Calculated properties

Formula	System	Theory	Remark	Result
wurtzite AlN co-doped with Ca (8.33% of cation sites) and Ti (8.33% of cation sites)	(0001) film at +3% biaxial strain, one quasi-random Al40Ca4Ti4N48 cell, uniform polarization reversal through the layered hexagonal structure	r2SCAN+rVV10	-	VTS per cation 20.13 Å^3; c/a ratio in the transition-state geometry 1.323; calculated bandgap energy (at the transition state) 1.33 eV
Mg-doped rocksalt ZnS with 33.3% of the cation sites substituted	stress-free, one quasi-random Zn32Mg16S48 cell	r2SCAN+rVV10	-	average volume per cation 33.08 Å^3
zincblende Al0.67Sc0.33N with 4.17% of the cations replaced by Si and 4.17% of the anions by C	stress-free, one quasi-random Al30Sc16Si2C2N46 cell	r2SCAN+rVV10	-	average volume per cation 23.24 Å^3
Hf0.5Zr0.5O2 in the polar orthorhombic (Pca2₁) phase with anion-site N (3.12%) and compensating vacancies on 1.56% of the O sites	(111) film at 0% biaxial strain, one quasi-random Hf16Zr16O61N2 cell, uniform polarization reversal through the tetragonal structure	r2SCAN+rVV10	-	VTS per cation 33.58 Å^3; calculated bandgap energy (at the transition state) 3.82 eV
rock salt AlN with As on 2.08% of the anion sites	stress-free, Al48N47As cell	r2SCAN+rVV10	-	average volume per cation 16.82 Å^3
Ti-substituted Pbca Hf0.5Zr0.5O2 (antipolar orthorhombic), Ti/(all cations) = 12.5%	clamped to the polar phase's (001) plane at -2% biaxial strain, in its own lowest orientation, one quasi-random Hf14Zr14Ti4O64 cell	r2SCAN+rVV10	-	average volume per cation 32.70 Å^3; mean biaxial stress (tension positive) 1.2 GPa
polar orthorhombic (Pca21) Hf0.5Zr0.5O2 with Tb on 18.8% of the cation sites and compensating vacancies on 4.69% of the O sites	stress-free, one quasi-random Hf13Zr13Tb6O61 cell, uniform polarization reversal with oxygen crossing the cation planes, through Pbcm	r2SCAN+rVV10	the polar phase is strongly distorted; a more distorted form of the stress-free polar phase is lower; 4f levels left out	VTS per cation 34.39 Å^3; calculated bandgap energy (at the transition state) 3.88 eV
Sc,H-codoped t-ZrO2 (P42/nmc) with 6.25% Sc on the cation sublattice and 3.12% H on the anion sublattice	stress-free, one quasi-random Zr30Sc2O62H2 cell	r2SCAN+rVV10	-	average volume per cation 33.41 Å^3
wurtzite GaN with Ca on 16.7% of the cation sites and Ti on 16.7% of the cation sites	(0001) film at +2% biaxial strain, one quasi-random Ga32Ca8Ti8N48 cell, lowest unconstrained path found for polarization reversal in 48 formula units	r2SCAN+rVV10	-	VTS per cation 25.39 Å^3; c/a ratio in the transition-state geometry 1.538; calculated bandgap energy (at the transition state) 1.71 eV
Li+B co-substituted rocksalt ZnO (cation-site fractions: 4.17% Li, 4.17% B)	stress-free, one quasi-random Zn44Li2B2O48 cell	r2SCAN+rVV10	-	average volume per cation 19.23 Å^3
wurtzite-type GaN with lutetium substituted on 33.3% of the cation sites	(0001) film at -1% biaxial strain, one quasi-random Ga32Lu16N48 cell, uniform polarization reversal through the layered hexagonal structure	r2SCAN+rVV10	-	VTS per cation 24.62 Å^3; c/a ratio in the transition-state geometry 1.548; calculated bandgap energy (at the transition state) 2.02 eV
wurtzite ZnO with silicon substituted on 2.08% of cation sites and a compensating cation-vacancy concentration of 2.08% of cation sites	stress-free, one quasi-random Zn46SiO48 cell, lowest unconstrained path found for polarization reversal in 48 formula units	r2SCAN+rVV10	-	VTS per cation 23.78 Å^3; c/a ratio in the transition-state geometry 1.602; calculated bandgap energy (at the transition state) 1.22 eV
polar orthorhombic ZrO2 (space group 29) with cation-site Er at 6.25% and compensating O vacancies on 1.56% of the O sublattice	clamped to the polar phase's (111) plane at +2% biaxial strain, in its own lowest orientation, one quasi-random Zr30Er2O63 cell	r2SCAN+rVV10	-	average volume per cation 34.96 Å^3; mean biaxial stress (tension positive) 5.8 GPa
wurtzite Al0.75Sc0.25N with hafnium substituted on 6.25% of cation sites and a compensating cation-vacancy concentration of 2.08% of cation sites	(0001) film at 0% biaxial strain, one quasi-random Al32Sc12Hf3N48 cell, uniform polarization reversal through the layered hexagonal structure	r2SCAN+rVV10	-	VTS per cation 20.85 Å^3; c/a ratio in the transition-state geometry 1.373; calculated bandgap energy (at the transition state) 1.97 eV
polar o-HfO2 co-doped on the cation sublattice with Sc (12.5%) and W (6.25%)	stress-free, one quasi-random Hf26Sc4W2O64 cell, uniform polarization reversal with oxygen crossing the cation planes, through Pbcm	r2SCAN+rVV10	-	VTS per cation 32.07 Å^3; calculated bandgap energy (at the transition state) 2.55 eV
polar orthorhombic HfO2 (space group 29) with cation-site Sc at 12.5% and compensating O vacancies on 3.12% of the O sublattice	(111) film at -2% biaxial strain, one quasi-random Hf28Sc4O62 cell, uniform polarization reversal with oxygen crossing the cation planes, through Pbcm	r2SCAN+rVV10	includes an atom's hop to another site	VTS per cation 31.82 Å^3; calculated bandgap energy (at the transition state) 3.89 eV